Simulation summary

Compound & Symmetry & Method & Remark & Conduction-band effective mass [mₑ] \\
\hline
In2SnI4 & C2/m & MS-B86bl & doubtful & 0.49 \\
ScInPbBr6 & P312 & r2SCAN & - & 3.26 \\
Cd4SeS2Te & Pm & TM & - & 0.11 \\
Ba4SrTe5 & I4/mmm & PBEsol & doubtful & 0.36 \\
MgGa2GeN4 & I-42m & r²SCAN+rVV10 & - & 0.21 \\
BaCdO2 & P3121 & BEEF-vdW & - & 0.42 \\
RbAgGaF5 & Pmmm & PBEsol+D3 & - & 0.58 \\
Ti3N4 & R-3m & HSE06 & - & 0.37 \\
EuAgTeF & P4/nmm & r2SCAN & - & 0.23 \\
MgGa2PbN4 & I-42m & r²SCAN+rVV10 & - & 0.12 \\
KNaCa2Cl2Br4 & Amm2 & r²SCAN+D3(BJ) & - & 0.77 \\
Sn2Bi2Te5 & P-3m1 & mBEEF & - & 0.15 \\
LaH2I & R-3m & TASK & - & 2.05 \\
Sb2Se2ICl & C2/m & r²SCAN+D3(BJ) & - & 0.28 \\
Cs2AlH5 & P4/mmm & PBEsol+D3(BJ) & - & 0.51 \\
MgGa2SnN4 & I-42m & GLLB-SC & - & 0.18 \\
CuAu-ordered GaAlN2 & - & LDA & - & 0.28 \\
Ba2GaO3Cl & P4/nmm & PBEsol & - & 0.36 \\
MgAc2O4 & I4/mmm & PBEsol & - & 0.48 \\
LiN3 & I4/mcm & optPBE-vdW & - & 1.07 \\
SrGeAs2O8 & C2/m & PBEsol & - & 0.44 \\
MgCd2HgSeTe3 & Cm & WC & - & 0.04 \\
KCaP & P-62m & PBEsol & - & 0.16 \\
SrGa4S7 & C2/c & PBEsol & - & 0.29 \\